HSE06 + transition-state theory with a kT/h prefactor gives a Ge dangling bond backed by two Ge atoms and one Si atom near the interface of SiO$_2$ on Si$_{0.25}$Ge$_{0.75}$(001) at its own lattice constant (0.5 Å into the Si0.25Ge0.75 from interface 2, total charge -1, reaction: Ge-H + H in a bond of the channel → bare Ge + H2) (remark: one path at one site in one model; the bonds that change differ from those named; this method missed its lab check) a log10 k$_f$ (k$_f$ in s⁻¹, ZPE-corrected) at 125 °C of -0.9 and a log10 k$_f$ (k$_f$ in s⁻¹, ZPE-corrected) at 400 °C of 4.9.

RPBE on rescaled rev-vdW-DF2 geometries gives one Pd atom filling a single Co vacancy 0.2 Å beneath the Al/Co-terminated (110) facet of CoAl (remark: the same calculation in rev-vdW-DF2 missed its lab check on pure metals) a formation energy of substitutional Pd on the Co site, referenced to solid Pd and ferromagnetic solid Co of -1.17 eV and a ΔE$_{seg}$ (this site minus the equivalent site at 4.1 Å depth) of -0.99 eV.

rev-vdW-DF2 predicts that the band of the bend of CH bonded to two C (mixed with the rock of CH3 bonded to O; the 2nd highest in wavenumber of 8 such; 2 modes per cell) at the reacting site after the step O-H* + SiPh(OMe)3 → O-SiPh(OMe)2* + MeOH on (101)-oriented alpha-cristobalite SiO$_2$ with 4.9 Q3 Si-OH surface sites per nm² (1.6 nm² surface cell) (remark: not checked against measurements; the product may have lower forms) has an infrared intensity per cell for polarization perpendicular to the surface of 0.3 km/mol.

HSE predicts that V_Ga near the Al$_2$SiO$_5$/GaN(0001) interface (6.1 Å into GaN from interface 1, Ga-face GaN (0001) / Al$_2$SiO$_5$, 4-fold N coordination) (remark: one site in one model; this method missed its lab check) has an effective correlation energy U for defect charge q = -1 of 0.43 eV and an effective correlation energy U for defect charge q = -2 of 0.42 eV.

r²SCAN gives a Ga atom (with a share of the trapped electrons; neighbours O at 1.88, 1.93, 2.01 and 2.31 Å; nearest metal Ga at 2.45 Å; 2.81 Å from the defect) at an O vacancy holding one H (charge -1; as H on metal; the missing O was bonded to 2 In and 2 Ga; nearest metals Ga at 2.3 Å, In at 2.3 Å, Ga at 2.5 Å, In at 2.7 Å and Ga at 2.8 Å) in amorphous In-Ga oxide (In:Ga = 1:1) (remark: a learned potential made the glass; it may ionize in a larger cell; metals trap two of the electrons, and in HSE06 such forms are almost never as stable as charge +1) a change in atomic-sphere s occupancy Δn$_s$ (same atom, with the defect minus without) of 0.07.

DD-PBE0 on HSE06 geometries predicts that Li at the Ga position complexed with S at the O position in beta-Ga$_2$O$_3$ (charge -1, spin 1/2, on the Ga site with 4 O at a mean 1.84 Å and the O site with 3 Ga at a mean 1.91 Å, about Cs symmetry, nucleus: Ga with 4 O at 1.83 to 1.87 Å, 3.29 Å from the atom with the most spin, mean of 2 alike) (remark: this charge is never the stable one; the isotropic part lacks core polarization) has an isotropic hyperfine parameter a(⁶⁹Ga) of -11.7 MHz and an axial hyperfine coupling constant b of ⁶⁹Ga (with A∥ = a + 2b) of 0.31 MHz.

LAK on r2SCAN geometries predicts that a Zn atom (neighbours O at 1.88 and 1.95 Å; H at 1.75 Å; nearest metal Ga at 2.83 Å; 1.74 Å from the defect) at an O vacancy holding one H (charge 0; as H on metal; the missing O was bonded to 2 In, 1 Ga and 1 Zn; nearest metals Zn at 1.7 Å, Ga at 1.9 Å, In at 2.3 Å, In at 2.6 Å and In at 3.9 Å) in low-density amorphous InGaZnO$_4$ (5.24 g/cm³) (remark: a learned potential made the glass; this form is never the stable one in HSE06) has an integrated s spin density within the atom's PAW sphere of 0.023 electrons, a n$_p$↑ − n$_p$↓ within the atomic PAW sphere of 0.039 electrons and a spin-up minus spin-down d occupation in the atom's PAW sphere of 0.011 electrons.

RPBE//rev-vdW-DF2 gives decomposition of adsorbed Al(CH$_3$)$_2$ to adsorbed Al(CH$_3$) and adsorbed CH$_3$ on Al/Ru-terminated RuAl(110) (remark: this method puts whole depositions too far uphill) a reaction energy E$_{rxn}$, non-interacting separate adsorbates of -0.13 eV.

r2SCAN + T-matrix and Boltzmann transport gives As at the O position in alpha-Al$_2$O$_3$ (charge state 0, 1 unpaired electron, defect density 1e20 cm⁻³, isotropic average) (remark: this method missed its lab check; leaves out scattering by the defect's spin or reorientation) a lattice thermal conductivity κ$_L$ at 200 K of 40.1 W m-1 K-1, a lattice thermal conductivity κ$_L$ at 400 K of 19.8 W m-1 K-1 and a lattice thermal conductivity κ$_L$ at 600 K of 13.9 W m-1 K-1.

HSE06 on r2SCAN geometries gives an O atom (bonded to 3 In and 1 Zn; 3.37 Å from the defect) at an O vacancy (charge 0; the missing O was bonded to 3 In and 1 Zn; nearest metals In at 2.0 Å, In at 2.1 Å, Zn at 2.5 Å, In at 2.7 Å and Zn at 2.9 Å) in In-Ga-Zn oxide (amorphous, 3:1:1 metal atomic ratio) (remark: such values missed their lab check; a learned potential made the glass; it may ionize in a larger cell; the sign means little, as η is near 1) a C_Q(¹⁷O) of -1.30 MHz.

r²SCAN predicts that the 10 O atoms (those within 4 Å of the defect) at interstitial H (charge -1; as H on metal; nearest metals Zn at 1.7 Å, In at 2.2 Å, In at 2.4 Å, Zn at 3.1 Å and In at 3.1 Å) in amorphous In-Zn oxide (In:Zn = 5:1) (remark: not checked against measurements; a learned potential made the glass; usually not the lowest form at this charge; includes a lasting rearrangement of the glass; without the cell's charged background, about 0.2 eV higher per unit of positive charge) has a mean initial-state ΔE$_B$(O 1s) relative to the same atoms with no defect of 0.02 eV.

PBEsol ΔSCF on r2SCAN+rVV10 geometries predicts that a C atom (bonded to 2 H, C and Zn; C-C 1.53 Å, C-Zn 1.97 Å) of intact adsorbed ZnEt2 on Ru(0001) surface with a 1/4 ML p(2×2) oxygen adlayer in hcp hollow sites (adsorbed at a surface density of 0.57 × 10¹⁴ per cm²) (remark: not checked against measurements; at best metastable, as a reacted form is lower) has a core-level C 1s binding-energy shift (relative to C bonded to 2 H, C and Zn in gaseous ZnEt2, after adding the adsorbate-free surface's work function) of -1.15 eV.

PBEsol on rescaled r2SCAN geometries predicts that an excess fluorine atom in a-Ru$_{72}$B$_{28}$ (in one cell, at the highest saddle of the easiest endless path, with nearby atoms Ru 2.05, B 2.18, Ru 2.23, Ru 2.26, Ru 2.27, Ru 2.48 Å away, without zero-point energy) (remark: not checked against measurements; a site's energy may be too low, if the glass itself settled; a most stable site has a host atom moved to another place, and a lower one may have been missed; for H in metallic glasses such barriers are mostly above the measured ones; a learned potential made the glass) has an activation barrier for diffusion of 2.00 eV.

RPBE predicts that Mg diffusion in bulk bcc Mo (remark: the same calculation in r2SCAN missed its lab check) has an energy of Mg in the substitutional position above its ground-state configuration there of 0.00 eV and an energy of substitutional Mg paired with an Mo-site vacancy, relative to the lowest-energy Mg state there of 2.62 eV.

r2SCAN+rVV10 gives sphalerite-type GaN with Sr and Zr occupying 12.5% and 12.5% of the cation sublattice, respectively (σ = 0, single SQS configuration, Ga$_{36}$Sr$_6$Zr$_6$N$_{48}$) an effective coordination number of gallium of 3.9, a mean bond distance of Ga to its bonded neighbours of 1.967 Å, an effective coordination number of zirconium of 3.9, a mean bond distance of Zr to its bonded neighbours of 2.065 Å, an effective coordination number of strontium of 4.0 and a mean bond distance of Sr to its bonded neighbours of 2.400 Å.

r2SCAN+rVV10 predicts that a shorted capacitor of wurtzite AlN (0001) between Cr(111) electrodes (8 cation planes thick, bcc Cr strained to fit the film, abrupt single-domain model, at the interface that the polarization points away from) (remark: not checked against measurements; an electrode reconstructed) has a distance between the film's outermost cation plane and the first electrode plane of 2.19 Å, a rumpling of the electrode's first atomic plane of 0.08 Å, a Q$_{Bader}$/A of the electrode's nearer half of 4.68 e/nm², a mean QTAIM charge of the outermost N atoms in the film of -2.20 e and a maximum N–cation rumpling at the film's termination (positive for N outward) of 0.75 Å.

HSE06 on r2SCAN geometries gives an O atom (bonded to 3 In and 1 Zn; 2.63 Å from the defect) at an O vacancy holding one H (charge +1; as H on metal; the missing O was bonded to 4 In and 1 Zn; nearest metals Zn at 2.1 Å, In at 2.3 Å, In at 2.3 Å, In at 2.5 Å and In at 2.7 Å) in a-InZnO (In:Zn = 2:1) (remark: such values missed their lab check; a learned potential made the glass; the sign means little, as η is near 1) a C_Q(¹⁷O) of 1.19 MHz.

rev-vdW-DF2//r2SCAN+rVV10 predicts that the reaction O-H* + CoCp(CO)2 → O-Co(CO)2* + CpH (first ligand exchange) on hydroxylated monoclinic HfO$_2$($\bar{1}$11) with 2.3×10¹⁴ cm⁻² terminal and 2.3×10¹⁴ cm⁻² bridging OH groups (1.31 nm² supercell) (remark: not checked against measurements) has a binding energy before reaction (negative if bound) of -0.77 eV, a ΔE$_{rxn}$ from the separated reactants to the separated products of 0.70 eV, an E(separated products, best site found) − E(separated reactants) of 1.20 eV, a reaction energy from separated reactants to adsorbed products, before desorption of 0.18 eV and an E$_{des}$ (product) of 0.52 eV.

optB88-vdW//rev-vdW-DF2 predicts that the reaction SiH3N(C(CH3)(NCH(CH3)2))(CH(CH3)2)* → SiH2N(C(CH3)(NCH(CH3)2))(CH(CH3)2)* + H* on Si-terminated CoSi2(111) (remark: the same calculation in rev-vdW-DF2 missed its lab check; a lower, chelated state may have been missed) has an intrinsic activation energy of the surface step, from the adsorbed reactant of 0.59 eV.

rev-vdW-DF2 on r2SCAN+rVV10 geometries gives the reaction In-O + H2 → In-H + H-O of one molecule with one In-O bond in a-In$_2$O$_3$ (at one representative 2.11 Å In–O bond, attacked In coordinated by 5 O, leaving O by 4 In at 99°, 117° and 126° to that bond) (remark: the same calculation in r2SCAN+rVV10 missed its lab check on reaction energies; a learned potential made the glass; other bonds change too; the search is unsure in glasses with a metal; reducing the cations instead may be far more favourable) an energy change on reaction, starting from the free gas and the gas-free glass (negative when favoured) of 1.43 eV.

transition-state theory on PBEsol gives a lone Sb ad-atom on Rh(110) (remark: the same calculation in r2SCAN+rVV10 missed its lab check on barriers) an adatom hop rate per path along the easy diffusion direction at 25 °C of 100 s⁻¹, an adatom hop rate per path along the easy diffusion direction at 100 °C of 11000 s⁻¹, an adatom hop rate per path along the easy diffusion direction at 250 °C of 2.5e+06 s⁻¹ and an adatom hop rate per path along the easy diffusion direction at 400 °C of 5e+07 s⁻¹.

rev-vdW-DF2 with HSE06 band edges predicts that C on Cd's site in zinc-blende CdTe in F-43m (with the pure elements as reservoirs) (remark: not checked against measurements) has a defect formation enthalpy with the Fermi energy at midgap of 5.37 eV and a lowest-formation-energy charge state at midgap of 0.00 e.

PBEsol on r2SCAN geometries gives Rh on Nb's site in Nb2N in P-31m (remark: not checked against measurements) a heat of solution of rhodium (references: bulk Rh and bulk Nb) of 2.19 eV.

r2SCAN with HSE06 band edges + a polaron self-interaction correction gives Ca at the Al position in InAlP$_2$ in P$\bar{4}$m2, no. 115 (remark: may be too deep; this method missed its lab check) an acceptor ionization energy (0/-1) of 0.30 eV and an E$_{CBM}$ - E(0/-1) of 1.97 eV.